Computed values

InSiGeNbO8 [I-4m2, no. 119]
functional: SevenNet-l3i5+D3(BJ) (machine-learned potential)
compression modulus: 202 GPa

MoNbW2Ti4Si8 [Amm2, no. 38]
functional: PET-OMAD-S (machine-learned potential)
compression modulus: 171 GPa